## Pb3CdS2Se2 (#160), applied [11-20]–[1-100] shear of +3.6%
DD-r2SCANH results
computed E_gap: 1.09 eV

## In2Ga2AsSbP2 (#6), at a pressure of 0.5 GPa
MVS results
computed E_gap: 1.20 eV

## Mg6Cu2Pd (#164)
DFT (r2SCAN) results
computed E_gap: 0.00 eV

## Mg5ZnO6 (#155), (0001) in-plane biaxial strain of +1%
M06-SX results
computed E_gap: 4.65 eV

## InGaP2O8 (#5)
hybrid DFT (HSE06) results
computed E_gap: 5.67 eV

## SnWO5 (Cm)
DD-r2SCANH results
computed E_gap: 2.67 eV

## Ga3Al4P3As4 (#160)
hybrid DFT (HSE06) results
computed E_gap: 1.92 eV

## AgMn2InTe4 (#121), (001) in-plane biaxial strain of +1.5%
r2SCAN+SOC results
computed E_gap: 1.40 eV

## MoNb5N6 (#187)
DFT-LDA results
computed E_gap: 0.00 eV

## Ba2SrWO6 (Fm-3m), on the lattice of Ba2CaWO6
hybrid DFT (HSE06) results
computed E_gap: 4.42 eV

## CaMnF6 (#148), -3% strain applied along the [0001] axis
hybrid DFT (HSE06) results
computed E_gap: 5.64 eV

## LiBaGaSb2 (I-4m2)
hybrid DFT (HSE06) results
computed E_gap: 0.28 eV